{"formula": "monoclinic HfO2", "sg": "P21/c", "case": "Al on Hf's site next to a vacancy of O, charge 0, spin 1/2, on the O site with 3 Hf at a mean 2.08 Å, about C1 symmetry, nucleus: Hf with 7 O at 2.05 to 2.25 Å, 3.38 Å from the atom with the most spin", "xc": "HSE06", "remark": "hardly checked against measurements for such a metal; the orbital term is left out, and may be large; the isotropic part lacks core polarization", "smallest-magnitude principal value of the ¹⁷⁷Hf hyperfine tensor [MHz]": 19.8, "¹⁷⁷Hf principal hyperfine coupling constant (middle by magnitude) [MHz]": 20.6, "hafnium-177 hyperfine interaction tensor eigenvalue farthest from zero [MHz]": 21.5}